Computed values

Calculations on trigonal HfSiC2 [P3m1, No. 156] with DFT (r2SCAN) (remark: doubtful: it includes the strain energy of another functional's geometry) yield a heat of formation of -0.25 eV/atom.

With DFT-PBEsol, we obtain for CaNb2Se6 [P42/mnm] (remark: doubtful: it includes the strain energy of another functional's geometry) a heat of formation of -0.78 eV/atom.

Calculations on tetragonal TlAlSSe [P4/mmm, No. 123] with DFT-PBEsol (remark: doubtful: it includes the strain energy of another functional's geometry) yield a heat of formation of -0.29 eV/atom.

Calculations on orthorhombic AuInH4 [Cmmm, No. 65] with MACE-MPA-0 (machine-learned potential) (remark: doubtful: it includes the strain energy of another functional's geometry) yield a heat of formation of 0.26 eV/atom.

Calculations on hexagonal ScB5N6 [P-6m2, No. 187] with DFT (LDA) (remark: doubtful: it includes the strain energy of another functional's geometry) yield a heat of formation of -0.36 eV/atom.

Calculations on GeO2 [P63/mmc] with DFT-PBE yield a heat of formation of -1.33 eV/atom. In experiments on GeO2 (phase not stated), the formation enthalpy is -580 kJ/mol (298 K).

Calculations on WCo3PtNi3 [P-4m2] with MACE-MPA-0 (machine-learned potential) yield a heat of formation of -0.05 eV/atom.

With DFT (r2SCAN), we obtain for rhombohedral LaRu2FeO6 [R3, No. 146] (remark: doubtful: it includes the strain energy of another functional's geometry) a heat of formation of -1.77 eV/atom.